Computed values

formula & space group & system & theory & remark & result \\
\hline
IrPd₃As₈ & R3̄ & - & HSE & - & computed bandgap 0.00 eV \\
Cd₆SSe₂Te₃ & P4̄m2 & neutral Se vacancy, 24 atoms/cell & r2SCAN+D4 & - & computed largest energy gap near the Fermi level 1.125 eV; computed electronic gap between occupied and empty levels 1.125 eV \\
SrPtAu₁₁ & P1̄ & neutral Au vacancy (site 7 of 7), 26 atoms/cell & r2SCAN+SOC & - & mean density of states in a window of roughly ±0.4 eV centred on EF 0.279 states/eV per atom \\
ZrVF₆ & I4/mmm & - & GGA-PBEsol & - & computed largest energy gap near the Fermi level 1.009 eV; computed electronic gap between occupied and empty levels 1.009 eV \\
Ca₂TiO₄ & Fddd & neutral Ti vacancy, 28 atoms/cell & DD-RSH-CAM & doubtful: the run may have ended in a false, metastable or unconverged electronic or spin state & computed largest energy gap near the Fermi level 1.821 eV; computed electronic gap between occupied and empty levels 1.561 eV; net magnetic moment of the simulation cell (spin only) 4 μB; maximum atom-resolved spin moment 1.047 μB \\
Ta₂O₅ (ditantalum pentoxide) & Cmmm & Sb substitutional on Ta, sublattice concentration 1/8 & GGA-PBEsol & - & ΔE_sub 5.49 eV \\
PdAu₂Sn₄ & C2/m & (110) surface, 3.9 Å thin film & r²SCAN & - & nearest-neighbor distance averaged over all atoms 2.660 Å; film thickness t from the outermost nuclear positions 2.845 Å; shortest interatomic distance 2.634 Å \\
ordered BaScAuTe₁.₅Se₁.₅ & Pm & - & HSE & - & volume 28.9 Å^3/atom \\
BaZn₃Ga & I4mm & neutral Ba vacancy, 25-site supercell, all Δμ = 0 relative to the elemental phases & PET-OMat-S (machine-learned potential) & doubtful: it relaxed to a cell whose proportions differ from the given one's by over 8% & formation energy 2.55 eV \\
scheelite-type YVO4 & I41/a & neutral Y vacancy, 24-atom cell, from the pure elements & GGA-PBEsol & - & formation energy 14.69 eV \\
SrMgAl₄ & P6/mmm & - & HSEsol & - & mean density of states in a window of roughly ±0.2 eV centred on EF 0.435 states/eV per atom \\
HfV₃N₄ & Pm3̄m & - & RPA@PBEsol & doubtful: it includes the strain energy of another functional's geometry & heat of formation -1.14 eV/atom \\